{"compound": "Ba-alloyed RP Sr5Ti4O13 (4 Sr → Ba per 2 f.u.)", "system": "lowest arrangement found, stress-free, space group Fmm2, the ideal Ruddlesden-Popper cell's axes a ≤ b, single domain at 0 K and fixed strain", "method": "r²SCAN+rVV10 with PBEsol's Born charges and ε∞", "remark": "this method missed its lab check; functionals disagree on how polar it is; the cell is polar, so this may be a frozen ferroelectric's response", "⟨ε_s⟩": 164, "static dielectric tensor component ε_aa": 218, "zero-frequency dielectric constant for E ∥ b": 218, "zero-frequency relative permittivity for E ∥ c": 57.3}
{"compound": "(100)-oriented silicon with 13.5 × 10¹⁴ fluorine atoms/cm² added to its bare p(2×2) asymmetric-dimer surface", "system": "one impact of a neutral 15 eV Ar atom, incident along the normal, aimed at a point 0.1 Å from the highest atom, which is F, on a line that passes 0.10 Å from F 1.0 Å above the top and 1.01 Å from Si 0.2 Å below the top, slab at 0 K, at the moment of the greatest force on the projectile", "method": "DFT-r2SCAN", "remark": "not checked against measurements; one trajectory, not a mean", "potential energy referenced to the undisturbed surface and a distant projectile [eV]": 5.89}
{"compound": "substitutional C on an O site with added H near the amorphous Al2O3/amorphous InGaZnO4 interface", "system": "3.5 Å into the a-InGaZnO4 from interface 2", "method": "HISS", "remark": "one site in one model; includes a wider rearrangement of the stack; an unsure charge correction; the passivant doesn't stay bonded at the defect; not checked against measurements", "ΔE of the passivation reaction with H2 molecules as reference, E_F = midgap of a-InGaZnO4 (ΔE < 0 exothermic) [eV]": -1.48}
{"compound": "tetragonal PbTiO3", "space_group": "P4mm, tetragonal", "system": "iron-on-lead substitution (Fe_Pb)", "method": "DD-RSH-CAM", "remark": "a further charge may be stable; this method missed its lab check", "most positive stable charge state [e]": 1, "lower limit of the stable charge states [e]": -2}